PET-MAD-S 1.6 (machine-learned potential) run on BaLaZrTiN5 (space group I4/mmm) finished: polycrystalline shear wave velocity = 3.119 km s⁻¹, ΘD (elastic) = 419.8 K
PET-OMat-S (machine-learned potential) run on Ti8FeCo3In4 (space group P1, no. 1) finished: polycrystalline shear wave velocity = 2.425 km s⁻¹, ΘD (elastic) = 315.2 K
PBEsol run on Fe8Al3 (space group R-3m) finished: polycrystalline shear wave velocity = 3.468 km s⁻¹, ΘD (elastic) = 510.7 K
SevenNet-l3i5 (machine-learned potential) run on CsPbInBr5Cl (space group P1, no. 1) finished: polycrystalline shear wave velocity = 0.966 km s⁻¹, ΘD (elastic) = 91.37 K
MACE-MPA-0+D3(BJ) (machine-learned potential) run on Ag3ScAl2O6 (space group C2/m, no. 12) finished: polycrystalline shear wave velocity = 3.252 km s⁻¹, ΘD (elastic) = 472.7 K
PET-OMAD-S (machine-learned potential) run on Zr4Ta2NbVGe4 (space group C2/m) finished: polycrystalline shear wave velocity = 2.615 km s⁻¹, ΘD (elastic) = 333.6 K
EAM (force field) run on Ta2Ti2Cu3 (space group P3m1) finished: polycrystalline shear wave velocity = 1.704 km s⁻¹, ΘD (elastic) = 231.6 K
PET-OMAD-S (machine-learned potential) run on Lu3In3Te2Se4 (space group P1, no. 1) finished: polycrystalline shear wave velocity = 1.406 km s⁻¹, ΘD (elastic) = 153.5 K